First-principles data

amorphous-phase InGaZnO4, O atom (bonded to 1 In, 1 Ga and 1 Zn at 1.92 to 2.10 Å), sample 8, generated by quenching, no defect introduced by HSE06 on r2SCAN geometries (remark: such values missed their lab check; a learned potential made the glass) → C_Q(¹⁷O) 4.15 MHz